Calculated properties

Compound, Case, Method, Remark, Result
wurtzite GaN doped with 4.17% B on the cation sites, "(0001) film at -2% biaxial strain, one quasi-random Ga46B2N48 cell, lowest unconstrained path found for polarization reversal in 48 formula units", r2SCAN+rVV10, -, volume per cation site (at the transition state) 21.89 Å³; c/a ratio (at the transition state) 1.717; calculated band gap (at the transition state) 2.57 eV
monoclinic (P21/c) Hf0.5Zr0.5O2 with Y on 12.5% of the cation sites and compensating vacancies on 3.12% of the O sites, "clamped to the polar phase's (001) plane at -2% biaxial strain, in its own lowest orientation, one quasi-random Hf14Zr14Y4O62 cell", r2SCAN+rVV10, -, volume per cation site 34.27 Å³; mean in-plane stress (positive if tensile) -9.6 GPa
"Sc-substituted polar orthorhombic Hf0.5Zr0.5O2 with Sc on 6.25% of cation sites, having compensating vacancies on 1.56% and uncompensated vacancies on 3.12% of its O sites", "stress-free, one quasi-random Hf15Zr15Sc2O61 cell, uniform polarization reversal with oxygen crossing the cation planes, through Pbcm", r2SCAN+rVV10, -, volume per cation site (at the transition state) 32.40 Å³; calculated band gap (at the transition state) 1.07 eV
"layered hexagonal phase of GaN with an yttrium cation fraction of 16.7%, constrained to stay flat", "clamped to the wurtzite phase's (0001) plane at +2% biaxial strain, one quasi-random Ga40Y8N48 cell", r2SCAN+rVV10, -, volume per cation site 23.87 Å³; c/a ratio 1.466; mean in-plane stress (positive if tensile) -7.4 GPa
"Sc-substituted polar orthorhombic HfO2 with Sc on 6.25% of cation sites, having compensating vacancies on 1.56% and uncompensated vacancies on 3.12% of its O sites", "stress-free, one quasi-random Hf30Sc2O61 cell", r2SCAN+rVV10, -, volume per cation site 32.99 Å³; mean polar displacement of the anions from their fluorite sites 0.279 Å
"rock salt-type AlN:Be,Si (12.5% Be, 12.5% Si, relative to all cations)", "stress-free, one quasi-random Al36Be6Si6N48 cell", r2SCAN+rVV10, -, volume per cation site 15.90 Å³
"Gd/Nb co-substituted Pca2₁ HfO2 (Gd on 3.12% of cation sites, Nb on 3.12% of cation sites)", "stress-free, one quasi-random Hf30GdNbO64 cell, lowest unconstrained path found for polarization reversal in 32 formula units", r2SCAN+rVV10, 4f levels left out, volume per cation site (at the transition state) 33.03 Å³; calculated band gap (at the transition state) 3.58 eV
wurtzite AlN with Sc on 25% of the cation sites, "(0001) film at +2% biaxial strain, one quasi-random Al36Sc12N48 cell, lowest unconstrained path found for polarization reversal in 48 formula units", r2SCAN+rVV10, -, volume per cation site (at the transition state) 22.78 Å³; c/a ratio (at the transition state) 1.484; calculated band gap (at the transition state) 3.00 eV
"Mg and Nb co-doped wurtzite GaN (8.33% and 4.17% of cation sites, respectively)", "stress-free, one quasi-random Ga42Mg4Nb2N48 cell, uniform polarization reversal through the layered hexagonal structure", r2SCAN+rVV10, -, volume per cation site (at the transition state) 22.45 Å³; c/a ratio (at the transition state) 1.400; calculated band gap (at the transition state) 1.85 eV
polar orthorhombic HfO2 (space group 29) with cation-site In at 6.25% and compensating O vacancies on 1.56% of the O sublattice, "stress-free, one quasi-random Hf30In2O63 cell, uniform polarization reversal with oxygen crossing the cation planes, through Pbcm", r2SCAN+rVV10, -, volume per cation site (at the transition state) 32.70 Å³; calculated band gap (at the transition state) 3.89 eV
polar Pca2₁ orthorhombic HfO2, (011) film at -2% biaxial strain, r2SCAN+rVV10, -, volume per cation site 32.37 Å³; mean polar displacement of the anions from their fluorite sites 0.298 Å; mean in-plane stress (positive if tensile) -8.5 GPa
polar orthorhombic (Pca21) ZrO2 with Ti on 6.25% of the cation sites, "(001) film at 0% biaxial strain, one quasi-random Zr30Ti2O64 cell, uniform polarization reversal through the tetragonal structure", r2SCAN+rVV10, -, volume per cation site (at the transition state) 33.73 Å³; calculated band gap (at the transition state) 3.59 eV
wurtzite AlN with Mg on 25% of the cation sites and W on 8.33% of the cation sites, "stress-free, one quasi-random Al32Mg12W4N48 cell", r2SCAN+rVV10, -, volume per cation site 22.42 Å³; c/a ratio 1.572; mean internal parameter u 0.3849
wurtzite Ga0.75Sc0.25N doped with 4.17% La on the cation sites, "stress-free, one quasi-random Ga34Sc12La2N48 cell, uniform polarization reversal through the layered hexagonal structure", r2SCAN+rVV10, -, volume per cation site (at the transition state) 23.91 Å³; c/a ratio (at the transition state) 1.344; calculated band gap (at the transition state) 1.75 eV
"O-deficient, Mg-doped monoclinic Hf0.5Zr0.5O2 (P21/c), 3.12% of cation sites holding Mg and 1.56% of O sites empty for charge neutrality", "clamped to the polar phase's (111) plane at +2% biaxial strain, in its own lowest orientation, one quasi-random Zr16Hf15MgO63 cell", r2SCAN+rVV10, -, volume per cation site 33.56 Å³; mean in-plane stress (positive if tensile) -1.8 GPa
wurtzite-type Al0.67Sc0.33N containing Ge at 6.25% of cation sites and charge-balancing cation vacancies at 2.08% of cation sites, "stress-free, one quasi-random Al28Sc16Ge3N48 cell", r2SCAN+rVV10, -, volume per cation site 23.13 Å³; c/a ratio 1.530; mean internal parameter u 0.3978
zinc-blende AlN doped with 6.25% Zn on the cation sublattice and compensated by 2.08% vacancies on the N sublattice, "stress-free, one quasi-random Al45Zn3N47 cell", r2SCAN+rVV10, -, volume per cation site 21.09 Å³
"Mg and Hf co-doped wurtzite Al0.75Sc0.25N (4.17% and 4.17% of cation sites, respectively)", "stress-free, one quasi-random Al32Sc12Hf2Mg2N48 cell", r2SCAN+rVV10, -, volume per cation site 22.95 Å³; c/a ratio 1.538; mean internal parameter u 0.3936
polar orthorhombic (Pca21) Hf0.5Zr0.5O2 with Ce on 6.25% of the cation sites, "(111) film at -3% biaxial strain, one quasi-random Hf15Zr15Ce2O64 cell, lowest unconstrained path found for polarization reversal in 32 formula units", r2SCAN+rVV10, -, volume per cation site (at the transition state) 33.31 Å³; calculated band gap (at the transition state) 2.44 eV
wurtzite GaN doped with 41.7% Sc on the cation sites, "stress-free, one quasi-random Ga28Sc20N48 cell, lowest unconstrained path found for polarization reversal in 48 formula units", r2SCAN+rVV10, -, volume per cation site (at the transition state) 25.04 Å³; c/a ratio (at the transition state) 1.503; calculated band gap (at the transition state) 2.56 eV
wurtzite Al0.83Sc0.17N doped with 4.17% La on the cation sites, "stress-free, one quasi-random Al38Sc8La2N48 cell, uniform polarization reversal through the layered hexagonal structure", r2SCAN+rVV10, -, volume per cation site (at the transition state) 21.59 Å³; c/a ratio (at the transition state) 1.273; calculated band gap (at the transition state) 2.44 eV
B3 (zinc blende) GaN substitutionally doped with 2.08 cation% Zn and 2.08 anion% O, "stress-free, one quasi-random Ga47ZnN47O cell", r2SCAN+rVV10, -, volume per cation site 22.65 Å³
"indium and tantalum co-doped o-Hf0.5Zr0.5O2 (Pbcn), dopant contents 6.25% In and 6.25% Ta of cation sites", "stress-free, one quasi-random Hf14Zr14In2Ta2O64 cell", r2SCAN+rVV10, -, volume per cation site 36.62 Å³
"layered hexagonal phase of Al0.67Sc0.33N with a boron cation fraction of 8.33%, constrained to stay flat", "clamped to the wurtzite phase's (0001) plane at +2% biaxial strain, one quasi-random Al28Sc16B4N48 cell", r2SCAN+rVV10, -, volume per cation site 21.33 Å³; c/a ratio 1.358; mean in-plane stress (positive if tensile) -4.1 GPa